PET-OMat-S (machine-learned potential) gives PbSiGe2 [R3m, rhombohedral] a bulk modulus of 46 GPa.
mBJ gives Ga at the Si position in beta-silicon nitride (1/12 substitution) a net spin moment of the cell of 0.948 μB and a largest spin moment on one atom of 0.404 μB.
DFT (PBE) predicts that the (11-20) face of Ga2AlPAs2 [P3m1, trigonal] (t_film = 8.0 Å) has an ionization potential of 5.2 eV.
LDA (VWN) gives the (11-20) surface of LiPd [P-6m2] (5.5 Å film) (remark: doubtful) a density of states within about 0.2 eV of the Fermi level of 0.388 states/eV per atom.
DFT (PBE) predicts that tin carbide [Pnnm, orthorhombic] (remark: doubtful: it includes the strain energy of another functional's geometry) has a formation energy of 0.8 eV/atom.
r2SCAN meta-GGA predicts that the (100) face of ordered RuGe0.5Si0.5 [P2_1, monoclinic] (t_film = 19.2 Å) has a work function of 4.6 eV.
DFT (PBEsol) predicts that the (010) face of WMo2 [C2/m, monoclinic] (t_film = 6.6 Å) has a mean distance to the nearest neighbour of 2.652 Å, a distance between the film's outermost nuclei of 4.301 Å and a shortest distance between two atoms of 2.647 Å.
DFT (PBEsol) predicts that the neutral H interstitial in In3GaAl2As6 [P3m1, trigonal] (36-atom cell, chemical potentials of the pure elements) has a formation energy of 1.3 eV.
DFT (PBEsol) predicts that the neutral H interstitial in WC-type tantalum mononitride (36 atoms/cell) has a density of states within about 0.4 eV of the Fermi level of 0.072 states/eV per atom.
HSE06 hybrid DFT predicts that Li4SSe [R-3m] has a calculated smallest direct gap of 4.555 eV.
DFT (PBE) gives the (010) face of In3Ga2P3As2 [Cm, monoclinic] (t_film = 8.3 Å) a mean distance to the nearest neighbour of 2.453 Å, a distance between the film's outermost nuclei of 7.018 Å and a shortest distance between two atoms of 2.354 Å.
r2SCAN+D3(BJ)+SOC predicts that the (110) face of zinc-blende gallium(III) arsenide (t_film = 4.1 Å) has an electron affinity of 3.7 eV. Measurements on it find an electron affinity of 4.07 eV (single crystal, (110) face, photoelectric threshold minus gap).
DFT (PBE) gives NbNiAl2 [I-4m2, tetragonal] (remark: doubtful: it includes the strain energy of another functional's geometry) a formation energy of -0.3 eV/atom.
PBE+D3(BJ) predicts that a sheet of HfZrAs2Br2 [P2/m] (1 layer) has a formation energy of -0.8 eV/atom.
rVV10+U gives a (001)-oriented slab of cobalt monoxide (slab thickness of about 12 Å) (remark: not the ground state) a density of states within about 0.2 eV of the Fermi level of 0.445 states/eV per atom, a spin polarisation near the Fermi level of -95.31 % and a largest spin moment on one atom of 2.751 μB.
PBEsol+D3(BJ) predicts that the (11-20) face of MgZnSSe [P3m1, trigonal] (t_film = 8.1 Å) has an electron affinity of 3.7 eV.
DFT (PBEsol) gives ordered TiSi0.5Ge0.5 [Pmmm, orthorhombic] a calculated band gap of 0.0 eV.
DFT-LDA gives P at the Se position (site 5 of 6) in Mg3Cd2ZnSe6 [Cm, monoclinic] (8.33% P substitution) (remark: doubtful) a net spin moment of the cell of 0.319 μB and a largest spin moment on one atom of 0.165 μB.
PBE+D3(BJ) gives AlBNP [P-6m2, hexagonal] a lattice constant a of 3.158 Å and a lattice constant c of 6.523 Å.
DFT (PBEsol) predicts that the (010) face of Si3GeSn2 [Cm, monoclinic] (8.2 Å slab, dangling bonds saturated with H) (remark: doubtful: it includes the strain energy of another functional's geometry) has a surface energy relative to the bulk and H2 molecules of 0.195 J/m².
HSE06@PBE predicts that a nanosheet of SnP2S6 [R3, rhombohedral] (2L) has a calculated smallest direct gap of 2.207 eV.
HSE06 hybrid DFT predicts that the (100) face of Ga4AlPAs4 [I-4m2, tetragonal] (t_film = 4.0 Å) has an electron affinity of 3.4 eV.
WC predicts that Se at the Sb position in Ga3PAsSb [P3m1, trigonal] (1/4 substitution) (remark: doubtful: it includes the strain energy of another functional's geometry) has a substitution energy of -0.6 eV.
HSE03 predicts that the (110) face of ZrTi3VN5 [I4mm, tetragonal] (t_film = 6.5 Å) (remark: doubtful: this k-mesh is coarse for a metal) has a work function of 2.7 eV.